DFT results

Crystal & Space group & Case & Functional & Tensile surface stress τ averaged over in-plane directions [N/m] \\
\hline
Cu2Bi2YO4Se2(105) & I4/mmm & top layer O, then Cu, O and Se & DFT (r2SCAN) & 0.3 \\
ErAuAl & Pnma & (101) surface, ending in ErAu over Er & DFT (r2SCAN) & 0.2 \\
silver thiophosphate(110) & Pmn21 & top layer Ag, then AgS2 & DFT (r2SCAN) & -0.6 \\
BiAgCa(10-10) & P63mc & top layer half a layer of Ca, then AgBi & r2SCAN+rVV10 & -0.7 \\
UAu2Al & Pnma & (010) surface, ending in half a plane of UAl over Au & DFT (r2SCAN) & 0.7 \\
FeNb4P(100) & P4/mcc & top layer half a layer of P, then Nb & DFT (r2SCAN) & 0.8 \\
aluminum(110) & - & top layer Al, then Al & DFT (r2SCAN) & 0.7 \\
SnSr3S4(101) & I4/mmm & top layer half a layer of SnS, then SrS & r2SCAN+rVV10 & 0.4 \\
NiGa5 & I4/mcm & (001) surface, ending in half a plane of Ga over 2 Ga & DFT (r2SCAN) & 1.6 \\
Ru2Mg3(110) & P4132 & top layer half a layer of Mg, then Mg, 2 Mg and 2 Ru & DFT (r2SCAN) & 1.2 \\
Zn5Rh(103) & Immm & top layer Zn5Rh, then Zn5Rh & DFT (r2SCAN) & 3.1 \\
CeOs2B2 & Fddd & (010) surface, ending in B over CeOs2 & DFT (r2SCAN) & 2.9 \\